Computed values

the transition state of the gas-phase ligand exchange HfI4 + BCl3 → HfClI3 + BCl2I, singlet path, step 2 of 2 by ωB97X-D3(BJ) => interatomic distance R(Hf-I) for the bond cleaved during the reaction 2.98 Å, Mayer bond order of the reaction's scissile Hf–I bond 0.49, interatomic distance R(B-Cl) for the bond cleaved during the reaction 2.45 Å, Mayer bond order of the reaction's scissile B–Cl bond 0.33, hafnium–chlorine distance for the bond that the reaction forms 2.42 Å, Mayer bond order (MBO) of the Hf–Cl bond created during the reaction 0.86
ligand-exchange pathway from HfI4 + Ga(CH3)3 to Hf(CH3)I3 + Ga(CH3)2I in the gas phase by ωB97X-D3(BJ) => reacting Hf-I bond length in reactant 1 2.64 Å, Hf–I Mayer bond order in the first reactant (reacting bond) 1.26, Hf partial charge in the first reactant (Hirshfeld scheme) 0.39 e, Ga–C interatomic distance for the bond undergoing reaction in the second reactant 1.97 Å, second-reactant Mayer bond order for the Ga–C bond that undergoes reaction 1.03, Hirshfeld charge of the gallium atom in the second reactant 0.52 e
ligand-exchange pathway from HfH3I + SiH4 to HfH4 + SiH3I in the gas phase by ωB97X-D3(BJ) => reacting Hf-I bond length in reactant 1 2.66 Å, Hf–I Mayer bond order in the first reactant (reacting bond) 1.17, Hf partial charge in the first reactant (Hirshfeld scheme) 0.66 e, Si–H interatomic distance for the bond undergoing reaction in the second reactant 1.48 Å, second-reactant Mayer bond order for the Si–H bond that undergoes reaction 0.96, Hirshfeld charge of the silicon atom in the second reactant 0.29 e